First-principles data

With PBEsol, we obtain for Si: the Si(001) surface with 1 As, 1 P, 1 Si and 2 H added, structure f2236c an energy relative to the starting structure of -0.40 eV.